At the HSE level, a Zn vacancy with added H near the interface of amorphous Al₂O₃ on amorphous InGaZn₄O₇ (2.4 Å into the amorphous InGaZn4O7 from interface 1) (remark: one site in one model; a metastable level; this method missed its lab check) shows an E_t − E_v (+1/0), a-InGaZn₄O₇ of 1.21 eV.
According to HSE06 on r2SCAN geometries, an O atom (bonded to 1 In, 1 Ga and 1 Zn; 2.11 Å from the defect) at interstitial H (charge -1; as a hydroxyl; nearest metals Zn at 2.4 Å, Zn at 2.5 Å, Ga at 2.5 Å, Zn at 2.9 Å and Zn at 3.1 Å) in amorphous phase of InGaZnO₄ (270 K/ps quench) (remark: such values missed their lab check; a learned potential made the glass; metals trap two of the electrons, and in HSE06 such forms are almost never as stable as charge +1) has a ¹⁷O quadrupole coupling constant (C_Q) of -3.82 MHz.
At the r2SCAN+rVV10 level, In-doped wurtzite AlN with In on 16.7% of cation sites ((0001) film at +3% biaxial strain, one quasi-random Al40In8N48 cell, lowest unconstrained path found for polarization reversal in 48 formula units) (remark: not checked against measurements) shows a polarization reversal barrier of 79.9 meV per formula unit.
According to r2SCAN+rVV10 on rev-vdW-DF2 geometries, an ordered monolayer of the phosphonic acid C10H6F17O3P (R-PO(OH)2 → RPO3H* + ½ H2, R = 1H,1H,2H,2H-perfluorodecyl) on clean Cu(111) (remark: not checked against measurements; a small difference, which magnifies errors) has a ΔE_rxn per additional molecule for a coverage change from 2.60 to 3.04 nm⁻² (exothermic if negative) of -4.7 eV and a ΔE_rxn per additional molecule for a coverage change from 3.04 to 3.64 nm⁻² (exothermic if negative) of -3.3 eV.
At the DD-r2SCAN + one-dimensional multiphonon theory with HSE06 coupling level, a nitrogen–gallium divacancy (Va_N–Va_Ga) in GaN (net spin 1 μB at charge -1 and 0 μB at charge -2) (remark: such values missed their lab check badly, and real capture can be far faster) shows a σ_n(T = 300 K) for direct multiphonon capture of an electron at a defect of charge -1 of 1e-20 cm².
According to transition-state theory on optB88-vdW//r2SCAN+rVV10, the reaction Mo(CO)6 → MoC6O6(NH2)* (in which the surface's Si-N bond parts, with what it took from the surface in brackets) at a full inhibitor layer of CF3COOH (bound by CF3COOH + NH2* → C2O2F3* + NH3; 3.4 per nm²) on amorphous Si3N4 with 4.3 NH2 and 4.3 NH per nm² (1.16 nm² cell, gas at 10 Pa) (remark: not checked against measurements; its edge-sharing tetrahedra may be unusually reactive; one patch of a glass that a learned potential made; the slab has a lower form; with estimated vibrations) has a log10 of the site-normalized net reaction rate in s⁻¹ at 150 °C, with competing channels neglected of -19.7, a log10 of the site-normalized net reaction rate in s⁻¹ at 250 °C, with competing channels neglected of -16.0 and a log10 of the site-normalized net reaction rate in s⁻¹ at 350 °C, with competing channels neglected of -13.5.
At the B2GP-PLYP-D3(BJ)//ωB97X-D3(BJ) level, gaseous GeCl2I2 (name: dichlorodiiodogermane) (remark: not checked against measurements) shows an adiabatic ionization energy of 9.50 eV and an adiabatic electron affinity of 2.38 eV.
According to rev-vdW-DF2//r2SCAN+rVV10, the reaction O-H* + Hf(NEtMe)4 → O-Hf(NEtMe)3* + HNEtMe (first ligand exchange) on OH-covered wurtzite ZnO(0001) with 5.6 bridging OH groups per nm² (1.08 nm² cell) (remark: not checked against measurements; other bonds change too; the polar slab has an unscreened field) has an E_rxn (separated products vs. separated reactants) of -2.39 eV, a product-complex energy relative to the separated reactants (products adsorbed, not yet desorbed) of -2.88 eV and a desorption energy of the gaseous product of 0.49 eV.
According to scalar-relativistic PBE0, the isolated neutral V–Zr diatomic system (lowest electronic state found, relative to the separate atoms) (remark: not checked against measurements) has a V(r = 0.6 Å) of 881.6 eV, a V(r = 0.7 Å) of 520.3 eV, a V(r = 0.8 Å) of 302.5 eV, a V(r = 0.9 Å) of 177.9 eV, a V(r = 1 Å) of 107.8 eV and a V(r = 1.1 Å) of 64.60 eV.
According to HSE, Sc₄Ir₇Si₆ (Im-3m) (r2SCAN structure) has a G/A (ballistic) across (001) of 0.283 ×10¹⁵ S/m², a G/A (ballistic) across (110) of 0.298 ×10¹⁵ S/m² and a G/A (ballistic) across (111) of 0.301 ×10¹⁵ S/m².
At the PBE0-D3(BJ) level, gaseous BiMe2(OMe) shows a Bi-C internuclear separation (center-ligand) of 2.249 angstrom, a Bi-O internuclear separation (center-ligand) of 2.079 angstrom, an IAO charge on the central Bi of 1.00 e and a central-atom Bi charge from Bader charge analysis of 1.25 e.
According to HSE, polar orthorhombic (Pca21) ZrO2 with Mg on 3.12% of the cation sites and Ta on 6.25% of the cation sites (stress-free, one quasi-random Zr29Ta2MgO64 cell, single domain, axis 1 the long one and 3 along the polarization as counted from fluorite) (remark: not checked against measurements) has an e33 of -1.46 C/m2, an e31 of -2.28 C/m2, an e32 of -1.83 C/m2, an e15 of -0.36 C/m2 and an e24 of 0.64 C/m2.
At the rev-vdW-DF2 level, the reaction CH3C(O)CHC(CH2)O* → CH3C(O)CHCCH2* + O* on Si-terminated IrSi(011) (axes b < a < c) (remark: not checked against measurements) shows an energy of reaction with all species adsorbed separately of 1.00 eV.
According to ωB97M-V/SMD//B3LYP-D4, the first transition state in the aqueous oxidation of the Ge-Si bond of GeH2(SiH3)-SiH3 (a cluster model of SiGe) by HO2⁻ (6 further explicit waters, etchant at 1 mol/L, multistep oxidation; at this point: Si-O forms) has a Ge(central)–Si(leaving) Wiberg index of 0.98, an IAO partial charge of the central Ge of 0.04 e and a partial charge on the leaving silicon from intrinsic atomic orbital analysis of 0.47 e.
According to LAK on r2SCAN geometries, SnO2 (P42/mnm) with Sb on 6.25% of the Sn sites (1.7×10²¹ cm⁻³) (periodic array of neutral dopants, at the undoped r2SCAN lattice, no spin-orbit coupling) (remark: not checked against measurements) has a height of the Fermi level above the conduction band bottom in the undoped crystal with the same free-electron density and a uniform neutralising background of 1.542 eV.
At the r2SCAN with half a core hole level, an O atom (of a hydroxyl; neighbours Zn at 1.98 Å (which has 5 O), In at 2.06 Å (5 O); H at 0.985 Å; 0.98 Å from the defect) at interstitial H (charge +1; as a hydroxyl; nearest metals Zn at 2.5 Å, In at 2.5 Å, In at 2.6 Å, Ga at 2.7 Å and In at 3.1 Å) in amorphous phase of In-Ga-Zn-O with 2:1:1 cation stoichiometry (1 eV broadening, energy scale calibrated to ZnO's measured peak) (remark: such values missed their lab check; a learned potential made the glass) shows an O K-edge onset energy (σ = 0.25 Mb) of 532.85 eV, an E_centroid (O K-edge XAS, 528–548 eV) of 540.25 eV, a 1st peak energy in O K-XANES (of 3 peaks) of 534.5 eV, a hν at the 2nd of 3 O K-edge absorption maxima of 540.1 eV and an O K-edge XAS peak energy E_peak (3rd of 3) of 541.5 eV.